Computed values

When the reaction P-O + H2 → P-H + H-O of one molecule with one P-O bond in Si28B6P4O75 model of BPSG with three B and two P for every 14 Si (P–O scission at a site chosen as representative, 1.57 Å bond, target P bound to 4 O, leaving-group O shared by 1 P and 1 Si with a bridging angle of 128°) is calculated with r2SCAN on r2SCAN+rVV10 geometries (remark: not checked against measurements; the glass is a bond-switching model), the pre-reaction complex (PRC) formation energy from the free gas molecule and the empty glass host is -0.01 eV. When the reaction Si-N + H2O → Si-OH + H-N of one molecule with one Si-N bond in hydrogenated amorphous silicon carbonitride (SiCN:H) with 39% H (modelled as Si36N22C28H54) (at one 1.72 Å bond picked as typical, with the attacked Si bonded to 4 N, and the leaving N to 3 Si at angles of 120° and 127° to the bond) is calculated with r2SCAN on r2SCAN+rVV10 geometries (remark: not checked against measurements; the glass is a bond-switching model), the pre-reaction complex (PRC) formation energy from the free gas molecule and the empty glass host is -0.22 eV. We ran r2SCAN+rVV10 on the reaction Si-N + HBr → Si-Br + H-N of one molecule with one Si-N bond in amorphous phase of Si2N2O (N bound to 3 Si is displaced from Si with 2 O and 2 N ligands, at a single representative 1.75 Å bond forming Si–N–Si angles of 131° and 132°) (remark: not checked against measurements; a learned potential made the glass) and found that its pre-reaction complex (PRC) formation energy from the free gas molecule and the empty glass host is 1.43 eV. We ran PBE0-D3(BJ) on r2SCAN+rVV10 geometries on the reaction Si-O + NH3 → Si-NH2 + H-O of one molecule with one Si-O bond in amorphous Si40O70 cell representing SiOₓ at x = 1.75 (one representative reaction site, 1.63 Å bond, target Si linked to 3 O and 1 Si, leaving-group O linked to 2 Si at 147° to that bond) (remark: not checked against measurements; the glass is a bond-switching model; other bonds change too) and found that its pre-reaction complex (PRC) formation energy from the free gas molecule and the empty glass host is -0.09 eV.